rev-vdW-DF2//r2SCAN+rVV10 gives the ligand transfer F* + AlCl(CH3)2 → CH3* + AlFCl(CH3), which hands CH3 to a top Si atom (originally bonded to 3 O and 1 F) on amorphous SiO2 surface with an F coverage of 4.1 nm⁻² (1.45 nm² supercell) (remark: r2SCAN+rVV10 missed its lab check on barriers; a higher saddle may lie on the way; one patch of a glass that a learned potential made) a barrier height measured from the adsorbed state of 1.23 eV, a transition-state energy relative to the separated reactants of 0.58 eV, a reverse barrier height referenced to the adsorbed products of 1.74 eV and a highest overall barrier between any state and a later state, with the desorption step counted of 1.23 eV.

r2SCAN+rVV10 predicts that the reaction N-H* + HfCl4 → N-HfCl3* + HCl (first ligand exchange) on β-Si3N4(10-10) with 4.5 NH2 and 4.5 NH per nm² (1.32 nm² cell) (remark: this method missed its lab check on barriers) has a ΔE‡ (from the adsorbed state) of 0.54 eV, a transition-state energy relative to the separated reactants of -1.59 eV, an E_b,rev referenced to the adsorbed products of 0.35 eV and an energetic span δE, max(E_j − E_i) with state j after state i, desorption included of 1.63 eV.

RPBE//r2SCAN+rVV10 predicts that the etch step NF3(g) → F (on 1 Si) + NF2 (on 1 Si) (NF3 breaking its N-F bond) on bare Si(100), with buckled dimers (p(2×2)) (1.18 nm² cell) (remark: not checked against measurements) has a barrier height measured from the adsorbed state of 0.11 eV, a transition-state energy relative to the separated reactants of 0.38 eV, a backward reaction barrier of 4.30 eV and an effective activation energy E_a,eff (largest uphill climb from any state to a later one) of 0.38 eV.